hydroxylated m-HfO$_{2}$($\bar{1}$11) with terminal and bridging OH coverages of 2.3 and 2.3 nm⁻², O atom (bonded to C and Ti; one of 2 alike) of intact adsorbed Ti(OiPr)4, coverage 0.57 per nm²
functional: PBEsol ΔSCF on r2SCAN+rVV10 geometries
remark: its lab check passed, but had no case like this
O 1s core ionization energy (relative to the vacuum level of the surface with no adsorbate, calibrated using one experimental peak): 536.15 eV
O 1s core-level shift with respect to the substrate line: 0.80 eV

clean β-Ga$_{2}$O$_{3}$(010) surface, O atom (bonded to H and C; donating an H bond to O) of intact adsorbed HCOOH, coverage 0.73 per nm²
functional: r2SCAN ΔSCF on r2SCAN+rVV10 geometries
remark: its lab check passed, but had no case like this; the surface is metastable, as it has a lower form; at best metastable, as a reacted form is lower; a bond of the surface opens
O 1s core ionization energy (relative to the vacuum level of the surface with no adsorbate, calibrated using one experimental peak): 537.80 eV
O 1s core-level shift with respect to the substrate line: 1.46 eV
initial-state contribution to the O 1s core-level shift relative to the substrate peak: 0.08 eV
final-state (screening) contribution to the O 1s binding energy shift from the substrate line: 1.38 eV

α-cristobalite SiO$_{2}$(101) slab with single (Q3) silanols at a coverage of 4.9 nm⁻², surface O atom (bonded to Si, and to B of the adsorbate; 0.3 Å below the adsorbate-free surface's top heavy atom) beside the adsorbed product of the step O-H* + B(OEt)3 → O-B(OEt)2* + EtOH, coverage 0.61 per nm²
functional: r2SCAN ΔSCF on r2SCAN+rVV10 geometries
remark: its lab check passed, but had no case like this; the product may have lower forms
O 1s core ionization energy (relative to the vacuum level of the surface with no adsorbate, calibrated using one experimental peak): 538.04 eV
O 1s core-level shift with respect to the substrate line: 0.07 eV
initial-state contribution to the O 1s core-level shift relative to the substrate peak: -0.03 eV
final-state (screening) contribution to the O 1s binding energy shift from the substrate line: 0.10 eV

bare bixbyite In2O3(111), O atom (bonded to H and C, and to In of the surface; donating an H bond to O) of intact adsorbed iPrOH, coverage 0.56 per nm²
functional: HSE06 ΔSCF on r2SCAN+rVV10 geometries
O 1s core ionization energy (relative to the vacuum level of the surface with no adsorbate, calibrated using one experimental peak): 537.90 eV
O 1s core-level shift with respect to the substrate line: 3.00 eV

hydroxylated MgO(111), with 13.1 bridging OH per nm², surface O atom (bonded to 2 H and 3 Mg; donating an H bond to Cl, donating an H bond to O; 0.2 Å above the adsorbate-free surface's top heavy atom) beside intact adsorbed BCl3, coverage 1.09 per nm²
functional: r2SCAN ΔSCF on r2SCAN+rVV10 geometries
remark: its lab check passed, but had no case like this; a bond of the surface opens
O 1s core ionization energy (relative to the vacuum level of the surface with no adsorbate, calibrated using one experimental peak): 536.38 eV
O 1s core-level shift with respect to the substrate line: 4.15 eV
initial-state contribution to the O 1s core-level shift relative to the substrate peak: 3.30 eV
final-state (screening) contribution to the O 1s binding energy shift from the substrate line: 0.85 eV

hydroxylated (0001) surface of hexagonal La$_{2}$O$_{3}$ with 10.0 OH groups per nm², O atom (in C2H3O2; bonded to C, and to La of the surface; accepting an H bond from O; one of 2 alike) of reacted acetic acid (split into C2H3O2 (on La) and H (on O)), coverage 0.83 per nm²
functional: PBEsol ΔSCF on r2SCAN+rVV10 geometries
remark: its lab check passed, but had no case like this; one of several forms of this termination; the surface is metastable, as it has a lower form; other products may be lower; a little less sure, as it converged slowly
O 1s core ionization energy (relative to the vacuum level of the surface with no adsorbate, calibrated using one experimental peak): 535.43 eV

clean Cu$_{2}$O(111), surface O atom (bonded to Cu, and to C and Al of the adsorbate; 1.2 Å above the adsorbate-free surface's top heavy atom) beside reacted AlEt3 (split into C4H10Al (on Cu and O) and C2H5O (with O from the slab, with no bond to the surface)), coverage 0.81 per nm²
functional: HSE06 ΔSCF on r2SCAN+rVV10 geometries
remark: its lab check passed, but had no case like this; another termination may be more stable; the surface is metastable, as it has a lower form; other products may be lower
O 1s core ionization energy (relative to the vacuum level of the surface with no adsorbate, calibrated using one experimental peak): 537.13 eV
O 1s core-level shift with respect to the substrate line: 1.45 eV

hydroxylated (001) surface of anatase TiO$_{2}$ with 4.7 terminal OH groups per nm², surface O atom (bonded to H and Ti, and to Al of the adsorbate; donating an H bond to O; 0.1 Å below the adsorbate-free surface's top heavy atom) beside the adsorbed product of the step O-H* + AlMe3 → O-AlMe2* + CH4, coverage 0.78 per nm²
functional: HSE06 ΔSCF on r2SCAN+rVV10 geometries
remark: its lab check passed, but had no case like this; the real surface's full reconstruction is left out; the product may have lower forms
O 1s core ionization energy (relative to the vacuum level of the surface with no adsorbate, calibrated using one experimental peak): 537.11 eV
O 1s core-level shift with respect to the substrate line: 1.36 eV

germanium (100) surface in the 2×1 reconstruction with one hydrogen atom bonded to each dimer atom, O atom (in HO3Ru; bonded to Ru, and to Ge of the surface) of reacted RuO4 (split into GeHO3Ru (with GeH from the slab, on Ge) and O (on Ge)), coverage 0.78 per nm²
functional: r2SCAN ΔSCF on r2SCAN+rVV10 geometries
remark: its lab check passed, but had no case like this; other products may be lower; less sure, as electrons probably drifted into a level that the hole pulls down
O 1s core ionization energy (relative to the vacuum level of the surface with no adsorbate, calibrated using one experimental peak): 533.93 eV

OH-terminated m-ZrO$_{2}$($\bar{1}$11) (4.5 bridging OH nm⁻²), surface O atom (bonded to H and Zr, and to Al of the adsorbate; 0.2 Å above the adsorbate-free surface's top heavy atom) beside intact adsorbed AlMe2Cl, coverage 0.75 per nm²
functional: HSE06 ΔSCF on r2SCAN+rVV10 geometries
remark: its lab check passed, but had no case like this; partly dissociated, with a bond stretched by over 18%; a bond of the surface opens
O 1s core ionization energy (relative to the vacuum level of the surface with no adsorbate, calibrated using one experimental peak): 536.41 eV
O 1s core-level shift with respect to the substrate line: 1.78 eV

hydroxylated wurtzite ZnO(10-10), with 3.0 terminal OH, 3.0 bridging OH and 3.0 H2O per nm², O atom (in C5H7O2; bonded to C, and to Zn of the surface; one of 2 alike) of reacted acetylacetone (enol) (split into C5H7O2 (on Zn) and H (on O)), coverage 0.75 per nm²
functional: HSE06 ΔSCF on r2SCAN+rVV10 geometries
remark: other products may be lower
O 1s core ionization energy (relative to the vacuum level of the surface with no adsorbate, calibrated using one experimental peak): 535.97 eV
O 1s core-level shift with respect to the substrate line: 1.02 eV

hydroxylated α-Al2O3(0001), with 15.3 bridging OH per nm², surface O atom (bonded to 2 Al, and to Co of the adsorbate; accepting an H bond from O; 0.1 Å below the adsorbate-free surface's top heavy atom) beside the adsorbed product of the step O-H* + CoCp(CO)2 → O-Co(CO)2* + CpH, coverage 0.73 per nm²
functional: r2SCAN ΔSCF on r2SCAN+rVV10 geometries
remark: its lab check passed, but had no case like this; the product may have lower forms
O 1s core ionization energy (relative to the vacuum level of the surface with no adsorbate, calibrated using one experimental peak): 533.65 eV
O 1s core-level shift with respect to the substrate line: -0.59 eV
initial-state contribution to the O 1s core-level shift relative to the substrate peak: -0.23 eV
final-state (screening) contribution to the O 1s binding energy shift from the substrate line: -0.36 eV

Si$_{0.5}$Ge$_{0.5}$(100) surface with OH bound to the Si atom and H to the Ge atom of each dimer, on alternating sides of the row, surface O atom (bonded to Si, and to In of the adsorbate; level with the adsorbate-free surface's top heavy atom) beside the adsorbed product of the step O-H* + InMe3 → O-InMe2* + CH4, coverage 0.82 per nm²
functional: r2SCAN ΔSCF on r2SCAN+rVV10 geometries
remark: its lab check passed, but had no case like this; one random arrangement of the alloy; the product may have lower forms
O 1s core ionization energy (relative to the vacuum level of the surface with no adsorbate, calibrated using one experimental peak): 534.29 eV

bare Ta(110), O atom (in ORu; bonded to Ru, and to 2 Ta of the surface) of reacted RuO4 (split into ORu (on Ta) and 3 × O (on Ta)), coverage 0.81 per nm²
functional: PBEsol ΔSCF on r2SCAN+rVV10 geometries
remark: its lab check passed, but had no case like this; other products may be lower
O 1s binding energy (referenced to the Fermi level, calibrated to one measured line): 530.78 eV

(2×1)-reconstructed Si(100) surface with one Si–OH and one Si–H per dimer, all Si–OH on the same side of the row, surface O atom (bonded to H and Si, and to Ga of the adsorbate; donating an H bond to O; 0.1 Å below the adsorbate-free surface's top heavy atom) beside intact adsorbed GaCl3, coverage 0.85 per nm²
functional: PBEsol ΔSCF on r2SCAN+rVV10 geometries
remark: its lab check passed, but had no case like this; the surface is metastable, as it has a lower form
O 1s core ionization energy (relative to the vacuum level of the surface with no adsorbate, calibrated using one experimental peak): 537.49 eV

uncovered (111) face of iridium, O atom (in C3NiO3; bonded to C; O-C 1.16 Å; one of 2 alike) of the adsorbed product of the step Ni(CO)4 → Ni(CO)3* + CO*, coverage 0.98 per nm²
functional: RPBE ΔSCF on r2SCAN+rVV10 geometries
remark: its lab check passed, but had no case like this; the product may have lower forms
O 1s binding energy (referenced to the Fermi level, calibrated to one measured line): 531.29 eV